| Compound | Case | Functional | Remark | Mean static dielectric constant ε0 | Static dielectric constant perpendicular to the film | Static dielectric constant ε0 in the a direction | Static dielectric tensor component εbb | Static εr along c |
|---|---|---|---|---|---|---|---|---|
| rutile TiO2 with 2 Al for Ti and 1 O vacancy in 16 formula units | lowest arrangement found, (110) film clamped to the lattice of IrO2, space group Cm, the ideal rutile cell's axes a ≤ b, single domain at 0 K and fixed strain | DFT (LDA) | the same calculation in r2SCAN+rVV10 missed its lab check; the rutile cell can't hold a distortion that may lower it; for one orientation of the dopants; the cell is polar, so this may be a frozen ferroelectric's response; undoped rutile TiO2 comes out much too soft | 68.4 | 47.8 | 66.7 | 66.7 | 71.8 |